DFT results

HSE06 on r²SCAN geometries run on non-crystalline InGaZnO4, O atom (bonded to 1 In, 1 Ga and 2 Zn; 3.26 Å from the defect) at an O vacancy holding one H (charge +1; as H on metal; the missing O was bonded to 2 In, 1 Ga and 1 Zn; nearest metals Ga at 2.0 Å, In at 2.3 Å, Zn at 2.3 Å, In at 2.4 Å and Zn at 3.3 Å) (remark: such values missed their lab check; a learned potential made the glass) finished: ¹⁷O quadrupole coupling constant (C_Q) = -2.53 MHz